First-principles data

Formula	Symmetry	Case	Method	Remark	Result
W (single atom) / free-standing pristine 1L 1H-WS<sub>2</sub>	-	-	r²SCAN+rVV10	this method missed its lab check; a lower state that displaces an atom of the sheet isn't counted	E<sub>b</sub> at the lowest-energy site, relative to the free atom (positive = bound) 1.64 eV; energy change on moving one W atom from the bulk to its most stable site 6.72 eV
single Rh atom on freestanding pristine monolayer 1T-SnS<sub>2</sub>	-	-	rev-vdW-DF2 on r²SCAN+rVV10 geometries	the same calculation in r2SCAN+rVV10 missed its lab check	E<sub>b</sub> at the lowest-energy site, relative to the free atom (positive = bound) 5.13 eV; transition-state energy relative to the isolated atom, for passage through the sheet -3.15 eV
Al (aluminum)	#225	Ti-O pair (Ti on Al's site and interstitial O), 4.33 Å pair in a 108-site cell, 1 host atom common to both first shells, O–Al coordination number 4	r2SCAN meta-GGA	not checked against measurements; the interaction reaches far, so further shells and periodic images may matter	E<sub>bind</sub> (> 0 attractive, < 0 repulsive) 0.096 eV
single Li adatom on a defect-free, free-standing h-BN monolayer	-	-	r²SCAN+rVV10	this method missed its lab check	E<sub>b</sub> at the lowest-energy site, relative to the free atom (positive = bound) 0.14 eV; transition-state energy relative to the isolated atom, for passage through the sheet 6.56 eV; energy change on moving one Li atom from the bulk to its most stable site 1.48 eV; energy of the penetration transition state referenced to bulk Li 8.18 eV
single Al adatom on free-standing graphene containing a reconstructed V2(555-777) divacancy	-	-	rev-vdW-DF2 on r²SCAN+rVV10 geometries	the same calculation in r2SCAN+rVV10 missed its lab check	E<sub>b</sub> at the lowest-energy site, relative to the free atom (positive = bound) 2.53 eV; transition-state energy relative to the isolated atom, for passage through the sheet 1.80 eV; relative energy of the deepest site (zero: adatom on pristine sheet) -1.39 eV; energy at the top of the pass-through path measured from the adatom state on the pristine monolayer 2.94 eV
single Cr adatom on suspended graphene containing a triple vacancy	-	-	rev-vdW-DF2 on r²SCAN+rVV10 geometries	the same calculation in r2SCAN+rVV10 missed its lab check	E<sub>b</sub> at the lowest-energy site, relative to the free atom (positive = bound) 6.01 eV; relative energy of the deepest site (zero: adatom on pristine sheet) -5.60 eV
isolated Li atom on free-standing monolayer 1H-MoS<sub>2</sub> with one ring bounded by three vacant S columns	-	-	r²SCAN+rVV10	this method missed its lab check	E<sub>b</sub> at the lowest-energy site, relative to the free atom (positive = bound) 3.21 eV; transition-state energy relative to the isolated atom, for passage through the sheet -0.50 eV; energy change on moving one Li atom from the bulk to its most stable site -1.58 eV; energy of the penetration transition state referenced to bulk Li 1.13 eV; relative energy of the deepest site (zero: adatom on pristine sheet) -1.30 eV; energy at the top of the pass-through path measured from the adatom state on the pristine monolayer 1.41 eV
single Ni atom on freestanding 1T-HfS<sub>2</sub> monolayer with two S vacancies at nearest sites on opposite faces	-	-	RPBE on r²SCAN+rVV10 geometries	the same calculation in r2SCAN+rVV10 missed its lab check	E<sub>b</sub> at the lowest-energy site, relative to the free atom (positive = bound) 4.54 eV; transition-state energy relative to the isolated atom, for passage through the sheet -3.12 eV; relative energy of the deepest site (zero: adatom on pristine sheet) -0.89 eV; energy at the top of the pass-through path measured from the adatom state on the pristine monolayer 0.53 eV
Na (single atom) / free-standing pristine 1L 1H-TaS<sub>2</sub>	-	-	RPBE on rev-vdW-DF2 geometries	the same calculation in r2SCAN+rVV10 missed its lab check	E<sub>b</sub> at the lowest-energy site, relative to the free atom (positive = bound) 2.70 eV; transition-state energy relative to the isolated atom, for passage through the sheet 2.89 eV
one cadmium atom on a free-standing graphene sheet with a four-atom vacancy (a carbon atom and its three bonded neighbours removed)	-	-	r²SCAN+rVV10	this method missed its lab check	E<sub>b</sub> at the lowest-energy site, relative to the free atom (positive = bound) 0.20 eV; energy change on moving one Cd atom from the bulk to its most stable site 1.13 eV; relative energy of the deepest site (zero: adatom on pristine sheet) -0.03 eV
single Ti atom on unsupported 1H-phase WSe<sub>2</sub> monolayer with a pore left by removing one W and its full shell of six Se	-	-	rev-vdW-DF2 on r²SCAN+rVV10 geometries	the same calculation in r2SCAN+rVV10 missed its lab check; includes a lasting relaxation of the sheet; the empty opening is metastable	E<sub>b</sub> at the lowest-energy site, relative to the free atom (positive = bound) 7.14 eV; relative energy of the deepest site (zero: adatom on pristine sheet) -5.39 eV
Ti adatom on free-standing single-layer 1H-MoS<sub>2</sub> with a 21.8° tilt boundary of 5- and 7-fold rings containing S-S bonds	-	-	RPBE on r²SCAN+rVV10 geometries	the same calculation in r2SCAN+rVV10 missed its lab check	E<sub>b</sub> at the lowest-energy site, relative to the free atom (positive = bound) 6.41 eV; relative energy of the deepest site (zero: adatom on pristine sheet) -4.33 eV
isolated Fe atom on free-standing monolayer octahedral (1T) PtSe<sub>2</sub> with one Pt site vacant	-	-	RPBE on r²SCAN+rVV10 geometries	the same calculation in r2SCAN+rVV10 missed its lab check; may not be converged; the atom pulls one of the sheet's from its place; a much deeper state that heals the lattice may be missing	E<sub>b</sub> at the lowest-energy site, relative to the free atom (positive = bound) 6.48 eV; relative energy of the deepest site (zero: adatom on pristine sheet) -4.84 eV
free-standing defect-free H-phase WSe<sub>2</sub> monolayer with one Ir adatom, at 4% biaxial tensile strain	-	-	r²SCAN+rVV10	this method missed its lab check	E<sub>b</sub> at the lowest-energy site, relative to the free atom (positive = bound) 4.74 eV; transition-state energy relative to the isolated atom, for passage through the sheet -2.84 eV; energy change on moving one Ir atom from the bulk to its most stable site 2.84 eV; energy of the penetration transition state referenced to bulk Ir 4.74 eV
one Rh atom on free-standing pristine monolayer 1H-MoTe2	-	-	HSE06+rVV10 on r²SCAN+rVV10 geometries	the same calculation in r2SCAN+rVV10 missed its lab check	E<sub>b</sub> at the lowest-energy site, relative to the free atom (positive = bound) 4.14 eV; transition-state energy relative to the isolated atom, for passage through the sheet -1.82 eV
Ru (ruthenium metal)	#194	Ti-C pair (Ti on Ru's site and interstitial C), supercell with 96 lattice sites	RPBE on rescaled r²SCAN geometries	not checked against measurements	E<sub>bind</sub> for the most energetically favourable geometry found (positive if bound) 0.437 eV
one O atom on free-standing monolayer 1H-MoS2 with O in place of one S of the upper face	-	-	r²SCAN+rVV10	barely checked against measurements	E<sub>b</sub> (most stable site, vs. free atom, positive when bound) 3.40 eV; energy relative to ½ O2 (at its deepest site) -0.59 eV; energy relative to an adatom on the pristine sheet (at its deepest site) -0.01 eV
one Nb atom on free-standing monolayer h-BN with a 21.8° tilt boundary of pentagons and heptagons, with B-B bonds	-	-	r²SCAN+rVV10	this method missed its lab check	E<sub>b</sub> at the lowest-energy site, relative to the free atom (positive = bound) 1.46 eV; transition-state energy relative to the isolated atom, for passage through the sheet 1.32 eV; energy change on moving one Nb atom from the bulk to its most stable site 5.30 eV; energy of the penetration transition state referenced to bulk Nb 8.08 eV; relative energy of the deepest site (zero: adatom on pristine sheet) -0.53 eV; energy at the top of the pass-through path measured from the adatom state on the pristine monolayer 2.25 eV
Pd (single atom) / free-standing pristine 1L GaS	-	-	RPBE on r²SCAN+rVV10 geometries	the same calculation in r2SCAN+rVV10 missed its lab check	E<sub>b</sub> at the lowest-energy site, relative to the free atom (positive = bound) 2.04 eV; transition-state energy relative to the isolated atom, for passage through the sheet -0.46 eV
lone Ru atom on substrate-free pristine single-layer graphene	-	-	HSE06+rVV10 on r²SCAN+rVV10 geometries	the same calculation in r2SCAN+rVV10 missed its lab check	E<sub>b</sub> at the lowest-energy site, relative to the free atom (positive = bound) 1.36 eV; transition-state energy relative to the isolated atom, for passage through the sheet 7.13 eV
one Mn atom on free-standing monolayer 1H-MoTe2 with O in place of one Te of the upper face	-	-	RPBE on r²SCAN+rVV10 geometries	the same calculation in r2SCAN+rVV10 missed its lab check	E<sub>b</sub> at the lowest-energy site, relative to the free atom (positive = bound) 1.36 eV; transition-state energy relative to the isolated atom, for passage through the sheet 0.11 eV; relative energy of the deepest site (zero: adatom on pristine sheet) -1.19 eV; energy at the top of the pass-through path measured from the adatom state on the pristine monolayer 0.29 eV
one Rh atom on free-standing pristine monolayer 1H-NbS2	-	-	r²SCAN+rVV10 on rev-vdW-DF2 geometries	this method missed its lab check; noisy, as this method makes the sheet falsely magnetic	E<sub>b</sub> at the lowest-energy site, relative to the free atom (positive = bound) 4.79 eV; transition-state energy relative to the isolated atom, for passage through the sheet -1.76 eV
Cu	Fm-3m	Mo-H pair (Mo on Cu's site and interstitial H), 108-site supercell	RPBE on rescaled r²SCAN geometries	not checked against measurements	E<sub>bind</sub> for the most energetically favourable geometry found (positive if bound) 0.266 eV
free-standing monolayer h-BN with a four-atom hole (one N and its three neighbours) whose 6 rim atoms each carry one H, plus one adsorbed Cr atom	-	-	RPBE on r²SCAN+rVV10 geometries	the same calculation in r2SCAN+rVV10 missed its lab check	E<sub>b</sub> at the lowest-energy site, relative to the free atom (positive = bound) -0.10 eV; transition-state energy relative to the isolated atom, for passage through the sheet 1.27 eV; relative energy of the deepest site (zero: adatom on pristine sheet) -0.03 eV; energy at the top of the pass-through path measured from the adatom state on the pristine monolayer 1.14 eV
one Ru atom on a freestanding ML h-BN membrane with a double-vacancy (DV) defect	-	-	HSE06+rVV10 on r²SCAN+rVV10 geometries	the same calculation in r2SCAN+rVV10 missed its lab check	E<sub>b</sub> at the lowest-energy site, relative to the free atom (positive = bound) 8.15 eV; relative energy of the deepest site (zero: adatom on pristine sheet) -7.34 eV
Ir on free-standing 1L h-BN with a single-ring hexavacancy	-	-	r²SCAN+rVV10	this method missed its lab check	E<sub>b</sub> at the lowest-energy site, relative to the free atom (positive = bound) 7.13 eV; energy change on moving one Ir atom from the bulk to its most stable site 0.45 eV; relative energy of the deepest site (zero: adatom on pristine sheet) -6.06 eV
single Pd atom on unsupported 1H-phase MoSe<sub>2</sub> monolayer with one substitutional O at an upper-face Se site	-	-	r²SCAN+rVV10	this method missed its lab check	E<sub>b</sub> at the lowest-energy site, relative to the free atom (positive = bound) 2.50 eV; transition-state energy relative to the isolated atom, for passage through the sheet 0.79 eV; energy change on moving one Pd atom from the bulk to its most stable site 1.94 eV; energy of the penetration transition state referenced to bulk Pd 5.23 eV; relative energy of the deepest site (zero: adatom on pristine sheet) -0.01 eV; energy at the top of the pass-through path measured from the adatom state on the pristine monolayer 3.28 eV
single Cr atom on freestanding pristine monolayer 1T-PtSe<sub>2</sub>	-	-	rev-vdW-DF2 on r²SCAN+rVV10 geometries	the same calculation in r2SCAN+rVV10 missed its lab check	E<sub>b</sub> at the lowest-energy site, relative to the free atom (positive = bound) 2.76 eV
individual N atom on an unsupported graphene layer without defects	-	-	r²SCAN+rVV10	barely checked against measurements	E<sub>b</sub> (most stable site, vs. free atom, positive when bound) 0.45 eV; energy relative to ½ N2 (at its deepest site) 4.32 eV
single Cu atom on unsupported graphene with a 5-7-7-5 Stone-Wales defect	-	-	RPBE on r²SCAN+rVV10 geometries	the same calculation in r2SCAN+rVV10 missed its lab check	E<sub>b</sub> at the lowest-energy site, relative to the free atom (positive = bound) 0.35 eV; transition-state energy relative to the isolated atom, for passage through the sheet 4.37 eV; relative energy of the deepest site (zero: adatom on pristine sheet) -0.45 eV; energy at the top of the pass-through path measured from the adatom state on the pristine monolayer 4.27 eV
one Y adatom on unsupported graphene with a double vacancy whose 4 dangling bonds are each capped by one H	-	-	rev-vdW-DF2 on r²SCAN+rVV10 geometries	the same calculation in r2SCAN+rVV10 missed its lab check	E<sub>b</sub> at the lowest-energy site, relative to the free atom (positive = bound) 2.81 eV; transition-state energy relative to the isolated atom, for passage through the sheet -0.83 eV; relative energy of the deepest site (zero: adatom on pristine sheet) -1.11 eV; energy at the top of the pass-through path measured from the adatom state on the pristine monolayer 0.86 eV
one Pd atom on free-standing monolayer 1H-MoS2 with O in place of one S of the upper face	-	-	RPBE on r²SCAN+rVV10 geometries	the same calculation in r2SCAN+rVV10 missed its lab check	E<sub>b</sub> at the lowest-energy site, relative to the free atom (positive = bound) 1.55 eV; relative energy of the deepest site (zero: adatom on pristine sheet) -0.02 eV